Calculated properties

OH-terminated amorphous SiO2 (4.1 OH nm⁻²), band of the Si-O stretch of OH bonded to Si (mixed with the motion of the slab's own bonds; bend of OH bonded to Si; 5 modes per cell) at the reacting site before the step O-H* + HfCl4 → O-HfCl3* + HCl, A_cell = 1.5 nm² by rev-vdW-DF2 (remark: one small patch, and a learned potential made the glass) -> mean length of the stretching bonds 1.632 Å
OH-terminated amorphous InGaZnO4 (6.9 OH nm⁻²), band of the Ga-O stretch of O bonded to Ga, In and Sn (mixed with the Sn-O stretch of O bonded to Ga, In and Sn; one mode per cell) at the reacting site before the step O-SnMe3* + H2O → O-SnMe2(OH)* + CH4 (earlier: SnMe4 binds at O-H and loses Me as CH4), A_cell = 1.2 nm² by PBEsol (remark: one small patch, and a learned potential made the glass) -> mean length of the stretching bonds 1.856 Å
otherwise H-passivated (110) surface of Si, band of the antisymmetric Ge-H stretch of GeH3 bonded to Si (2 modes per cell) at the reacting site after the step Ge2H6(g) → GeH3* + GeH3* (at two top atoms that face each other across a trough (bare Si and bare Si)), A_cell = 1.3 nm² by r2SCAN+rVV10 (remark: the product may have lower forms) -> mean length of the stretching bonds 1.525 Å, Cartesian force constant between the bond's two atoms (along the bond) 16.0 eV/Å²
hydroxylated m-HfO2(-111) with 2.3 terminal and 2.3 bridging OH groups per nm², band of the Hf-O stretch of O bonded to Hf and Si (mixed with the antisymmetric Hf-O stretch of O bonded to three Hf and Si; one mode per cell) at the reacting site after the step O-H* + Si2Cl6 → O-Si(SiCl3)Cl2* + HCl (SiCl3 = trichlorosilyl), A_cell = 1.3 nm² by rev-vdW-DF2 (remark: the product may have lower forms) -> mean length of the stretching bonds 2.065 Å
β-Si3N4(0001) covered with NH2 (6.0 nm⁻²) and NH (6.0 nm⁻²), band of the free N-H stretch of hydrogen-bonded NH2 bonded to Hf and Si (one mode per cell) at the reacting site after the step N-H* + HfBr4 → N-HfBr3* + HBr, A_cell = 1.5 nm² by PBEsol (remark: the product may have lower forms) -> mean length of the stretching bonds 1.032 Å
bare InAs(110), band of the Mo-Cl stretch of Cl bonded to Mo (one mode per cell) at the reacting site after the step MoO2Cl2 → MoO2Cl* + Cl*, A_cell = 1.6 nm² by PBEsol (remark: the product may have lower forms) -> mean length of the stretching bonds 2.232 Å
diamond(111) with 1 ML of H (one on each surface C atom), band of the C-H stretch of CH3 bonded to N (3 modes per cell) at the reacting site after the step C-H* + Hf(NMe2)4 → C-Hf(NMe2)3* + HNMe2, A_cell = 0.9 nm² by PBEsol (remark: the product may have lower forms) -> mean length of the stretching bonds 1.102 Å
hydroxylated α-Al2O3(0001), with 15.3 bridging OH per nm², band of the O-H stretch of OH bonded to two Al (one mode per cell) at the reacting site after the step O-H* + RuCp2 → O-Ru(C5H5)* + CpH, 1.4 nm² cell by r2SCAN+rVV10 (remark: the product may have lower forms) -> mean length of the stretching bonds 0.961 Å, Cartesian force constant between the bond's two atoms (along the bond) 49.3 eV/Å²